First-principles data

## ordered In₀.₂₅Al₀.₇₅P (#215), K interstitial, an ordered alloy
DD-RSH-CAM results
remark: the carriers may be the host's own; a lower state may be missing; a further charge may be stable; this method missed its lab check
only stable charge state: 1 e

## rhombohedral Bi₂Te₃ (#166), La replacing Bi
HSE06 hybrid DFT results
remark: this method missed its lab check
only stable charge state: 0.00 e

## zinc-blende CdS (#216), Ar interstitial
DD-RSH-CAM results
remark: a lower state may be missing; this method missed its lab check
only stable charge state: 0.00 e

## MgZn7Se8 (F-43m), S on Se's site, an ordered alloy, on the 16e site with 3 Zn + 1 Mg neighbours at a mean 2.47 Å
DD-RSH-CAM results
only stable charge state: 0.00 e

## ordered Ga₀.₂₅Al₀.₇₅P (#215), As replacing P, an ordered alloy
HSE06 hybrid DFT results
only stable charge state: 0.00 e